Calculated properties

Mn2Cu4InSn (R-3m)
functional: r2SCAN, from the Fermi surface
mean plasma energy ħω_p: 6.41 eV

gamma′-Fe4N
functional: r2SCAN, from the Fermi surface
mean plasma energy ħω_p: 3.20 eV

Ti2GaN (P63/mmc)
functional: r2SCAN, from the Fermi surface
mean plasma energy ħω_p: 3.81 eV

RuBe12 (I4/mmm)
functional: PBE, from the Fermi surface
mean plasma energy ħω_p: 4.28 eV

Zr6OsPb2 (P-62m)
functional: r2SCAN, from the Fermi surface
mean plasma energy ħω_p: 3.31 eV

CaPd2Si2 (I4/mmm)
functional: r2SCAN, from the Fermi surface
mean plasma energy ħω_p: 5.30 eV

ZrNiSi (Pnma)
functional: r2SCAN, from the Fermi surface
mean plasma energy ħω_p: 1.19 eV

YZn2 (Imma)
functional: r2SCAN+rVV10, from the Fermi surface
mean plasma energy ħω_p: 4.12 eV